Computed values

GGA-PBEsol predicts that calcite-type indium orthoborate (remark: without LO-TO splitting) has an ω_max(Γ) of 1222 cm^-1.